We ran PBEsol at r2SCAN's lattice on C(i) in diamond cubic silicon (charge -1, Cs symmetry, local vibrational mode: the 2nd highest of 2) and found that its ω_harm (64-site cell, 1 k-point) is 819 cm^-1.